First-principles data

DFT (PBEsol) predicts that SrGaAs (P3m1) has a formation energy per atom of -0.71 eV atom⁻¹.
LAK predicts that PbMg2ZnSeTe3 (Amm2, orthorhombic) (fixed HgMg2ZnSeTe3 cell) has an electronic density of states near the Fermi level (within about 0.2 eV) of 0.122 states/eV per atom.
PET-OMat-S (machine-learned potential) predicts that AlP2 (P6/mmm, hexagonal) has a wavenumber of the lowest-lying optical phonon at the Brillouin zone centre (negative if imaginary) of -200.4 cm⁻¹.
mBEEF predicts that MgCu2SiSTe3 (Cm, monoclinic) (remark: doubtful: it includes the strain energy of another functional's geometry) has a formation energy per atom of -0.43 eV atom⁻¹.
r2SCAN meta-GGA predicts that YAgZn2 (Fm-3m, cubic) has an electronic density of states near the Fermi level (within about 0.2 eV) of 0.344 states/eV per atom, a mean magnitude of the group velocity on the Fermi surface of 6.666 10⁵ m/s, an intraband plasma frequency ω_p (isotropic average) of 4.829 eV and an orientationally averaged ρλ figure of merit of 15.18 10⁻¹⁶ Ω m².
HSE06 hybrid DFT gives WV2 (Fd-3m, cubic) (fixed TaV2 cell) an electronic density of states near the Fermi level (within about 0.2 eV) of 0.372 states/eV per atom.
r2SCAN+D4 gives InAl3Sb4 (Pmm2, orthorhombic) (+1.6% [100] uniaxial strain) (remark: without LO-TO splitting) an ω_max(Γ) of 330 cm⁻¹.
MACE-MPA-0+D3(BJ) (machine-learned potential) predicts that NaAlHf2O6 (R3, rhombohedral) has a formation energy per atom of -3.32 eV atom⁻¹.
HSE06+D3(BJ) gives TiWS3Se (P3m1, trigonal) a formation energy per atom of -1.12 eV atom⁻¹.
rVV10 gives Hf2TiS3Se3 (P3m1, trigonal) a formation energy per atom of -1.40 eV atom⁻¹.
DFT (PBEsol) predicts that TiSiC2 (P3m1) (at 9 GPa) has a mean atomic volume of 10.9 Å^3/atom.
HISS gives ZnIn3AsSe4 (P1, triclinic) a calculated minimum vertical band gap of 2.087 eV.